Calculated properties

Task: estimate the transition-state theory on RPBE with PBEsol's prefactor result for a single Cu adatom at an A-type step on Cu(111) with Ti in every other edge site (remark: the same calculation in r2SCAN+rVV10 missed its lab check on barriers; the added element's arrangement is assumed; only a scale, as the barrier is under 3 kT).
Answer: on-terrace surface-diffusion hopping rate per path at 25 °C 3.3e+11 s⁻¹, on-terrace surface-diffusion hopping rate per path at 100 °C 4.7e+11 s⁻¹, on-terrace surface-diffusion hopping rate per path at 250 °C 7.1e+11 s⁻¹ and on-terrace surface-diffusion hopping rate per path at 400 °C 9e+11 s⁻¹

Task: estimate the transition-state theory on RPBE with PBEsol's prefactor result for a single Rh adatom at an A step (with a square microfacet), with Zn in every second site of its edge, of Rh(111) (remark: the same calculation in r2SCAN+rVV10 missed its lab check on barriers; the added element's arrangement is assumed; only a scale, as the barrier is under 3 kT).
Answer: on-terrace surface-diffusion hopping rate per path at 250 °C 1.1e+11 s⁻¹ and on-terrace surface-diffusion hopping rate per path at 400 °C 2e+11 s⁻¹